{"compound": "WMo4Ge3", "space_group": "I4/mcm", "method": "BEEF-vdW", "density of states within about 0.4 eV of the Fermi level [states/eV per atom]": 0.707}
{"compound": "GaGdO3", "space_group": "Pm-3m, cubic", "method": "MACE-MPA-0 (machine-learned potential)", "energy of formation [eV/atom]": -2.61}